[r²SCAN] amorphous indium zinc oxide with an atomic In:Zn ratio of 2:1, O atom (bonded to 2 In and 1 Zn; 2.85 Å from the defect) at interstitial H (charge -1; as H on metal; nearest metals Zn at 1.7 Å, In at 1.9 Å, Zn at 2.8 Å, Zn at 3.0 Å and Zn at 3.4 Å) (remark: such values missed their lab check; a learned potential made the glass; usually not the lowest form at this charge; includes a lasting rearrangement of the glass): NQCC C_Q for ¹⁷O = 5.01 MHz, electric-field-gradient (EFG) asymmetry η = 0.39
[LAK with a full core hole on r2SCAN geometries] amorphous In2O3, O atom (neighbours In at 2.11 Å (which has 5 O), In at 2.19 Å (6 O), In at 2.31 Å (6 O), In at 2.34 Å (6 O), In at 2.62 Å (6 O); 2.44 Å from the defect) at an O vacancy (charge +2; the missing O was bonded to 3 In; nearest metals In at 2.2 Å, In at 2.3 Å, In at 2.4 Å, In at 3.1 Å and In at 3.2 Å) (remark: such values missed their lab check; a learned potential made the glass): O K-edge XANES onset shift (same atom, with defect minus without) = -0.04 eV, O K-edge XANES centroid shift (same atom, with defect minus without) = -0.28 eV
[optB88-vdW//rev-vdW-DF2] the reaction MoO2Cl2* → MoOCl2* + O* on Si-terminated tetragonal MoSi2(112) precovered with 4.0 N(CH3)2 per nm², 1.24 nm² cell (remark: the same calculation in rev-vdW-DF2 missed its lab check on clean surfaces' barriers; the surface itself rearranges; any barrier to entering the layer is left out): transition-state energy relative to the gas-phase reactant = -2.54 eV
[RPBE] Zr at the coincidence interface of Rh(111) with Ti-terminated TiN(111), one solute atom per 1.00 nm², matched at 16:13 surface cells, rotated by 13.9°, TiN strained by -0.4% and -0.4% (remark: the same calculation in r2SCAN missed its lab check; an idealized interface, with no sites tried inside the TiN; the conductor would break within itself first): Rice-Wang change in cleavage work per impurity atom (negative when embrittling), impurity left on the TiN side of the cleaved interface = 2.98 eV